- Mn2B (I4/mcm): DFT-PBEsol DOS within ~0.2 eV of EF 0.803 states/eV per atom
- La3ZnAl3Si2 (P-62m), (10-10) surface, 18.7 Å film: DFT-r2SCAN DOS within ~0.2 eV of EF 0.344 states/eV per atom
- orthorhombic Sc5SbSe4 (010) surface (Immm), 9.7 Å thick film: DFT-PBEsol DOS within ~0.2 eV of EF 0.663 states/eV per atom
- tetragonal Ti4IrRh (101) surface (P4/mmm), 8.7 Å thick film: DFT-PBEsol DOS within ~0.2 eV of EF 0.864 states/eV per atom
- cubic ZrTiMoPd (F-43m): DFT-HSE06 DOS within ~0.2 eV of EF 0.356 states/eV per atom, average vF 4.382 10⁵ m/s
- tetragonal WMo2O6 (001) surface (P42/mnm), 4.0 Å thick film: r²SCAN+rVV10 DOS within ~0.2 eV of EF 0.194 states/eV per atom
- tetragonal Rh5Pt3 (110) surface (P4/mmm), 3.8 Å thick film: DFT-r2SCAN DOS within ~0.2 eV of EF 1.778 states/eV per atom
- monoclinic Ba3In4Ge2 (010) surface (C2/m), 4.8 Å thick film: HISS DOS within ~0.2 eV of EF 0.690 states/eV per atom
- orthorhombic RuCrO4 (Cmmm): r²SCAN+rVV10 (remark: doubtful) DOS within ~0.2 eV of EF 0.337 states/eV per atom, DOS spin polarization near EF 60.59 %, maximum atom-resolved spin moment 2.066 Bohr magnetons
- PtAu (Cmmm), (100) surface, 5.6 Å film: vdW-DF3-opt1 (remark: doubtful) DOS within ~0.2 eV of EF 0.761 states/eV per atom
- hexagonal CrMo2CN2 (11-20) surface (P-6m2), 7.0 Å thick film: DFT-PBEsol DOS within ~0.2 eV of EF 0.499 states/eV per atom
- orthorhombic NbMoSe3Te (Pmn21), sheet, layer count 1: vdW-DF-cx DOS within ~0.2 eV of EF 0.843 states/eV per atom
- ZrNb2VN4 (Imm2), (100) surface, 4.5 Å film: DFT-r2SCAN DOS within ~0.2 eV of EF 0.739 states/eV per atom
- MoRu2Ni, (100) film, approximately 8 Å in thickness, {11-20}-oriented in the parent hexagonal frame, platinum in place of the outermost nickel: optB88-vdW DOS within ~0.2 eV of EF 1.157 states/eV per atom
- orthorhombic Ti2In (Cmcm): MS-PBEl DOS within ~0.2 eV of EF 0.890 states/eV per atom
- monoclinic Ag5Al6 (100) surface (C2/m), 9.3 Å thick film: DFT-PBEsol DOS within ~0.2 eV of EF 0.283 states/eV per atom